Computed values

* Al4HfO8 [C2/m]: r2SCAN bulk modulus 180 GPa
* Au₂CuNbTe₄ [P4̄2m, no. 111]: r2SCAN+rVV10 volume 28.4 Å³/atom
* AlCr₃Mn₂S₈ [R3̄m, no. 166]: G0W0@HSE06 least direct gap within one spin by G0W0 from HSE06 3.07 eV, splitting of the conduction edge between the spins by G0W0 from HSE06 0.00 eV, band gap by G0W0 from HSE06 2.88 eV, splitting of the valence edge between the spins by G0W0 from HSE06 0.00 eV
* melilite-type MnO₇Si₂Sr₂: r2SCAN bulk modulus 92 GPa